Calculated properties

- gaseous Fe(mmp)3, mmp: 1-methoxy-2-methyl-2-propoxo: PBE0-D3(BJ) energy of the quartet relative to the sextet 56.4 kJ/mol